Compound	Symmetry	System	Theory	D(E) averaged from about 0.4 eV below to about 0.4 eV above E_F [states/eV per atom]
NbRh3	Pm-3m	Cu substituting for Rh, 16.7% Cu	r2SCAN	0.523
γ′-AlPt3	-	Si_Al, 1 out of 8	r2SCAN	0.548
ScTe2	C2/m	-	optPBE-vdW	0.370
Ru5Pt	P-62m	neutral Ru-on-Pt antisite, 36-atom cell	WC	0.902
CuNiV2	P4/mmm	neutral Cu_Ni, 36-site supercell	vdW-DF3-opt1	1.036
Ni2In3	P-3m1	Ir substituting for In (6-fold site), 1 in 18	HSE06	0.333
NiCoB	Fdd2	-	r2SCAN+rVV10	0.797
Rh3Nb2Ta	P4/mmm	-	r2SCAN+rVV10	0.764
Al6Ga2Ru	P31m	neutral Ga_Al (13-fold site), 27-site supercell	MVS	0.213
RhRuSr2Si2	P-4m2	-	HISS	0.414
Rh3Pt5	C2	neutral Rh vacancy (next to 8 Pt and 4 Rh), 32-atom cell	PBEsol	1.508
ZrYBa2O6	C2/m	neutral V_O (4-fold site), 30-site supercell	HSE06	0.493
Pd5YMg2	I4/mmm	Zn_Mg, 1 out of 8	HSE03	0.279
Zr2NiGe2	C2/m	Co substituting for Ni, 1 in 6	PBEsol	0.532
CoSrSi	P4/nmm	neutral N_i, 24-site supercell	PBEsol	0.577
TaW3Mo2N6	P3m1	-	HSE06	0.537